{"formula": "rhodium", "sg": "No. 225", "case": "brittle cleavage on a (111) plane containing an interstitial hydrogen layer, hydrogen sheet concentration 8.0/nm², equivalent to 1 in every 2 primitive planar cells, neutral supercell, split at an interlayer distance of 2.19 Å", "xc": "r²SCAN", "change in relaxed work of separation per H atom (bulk-to-surface segregation energy, negative if embrittling) [eV]": -0.83, "relative shift of the relaxed separation work from the pure-crystal value [%]": -23.3}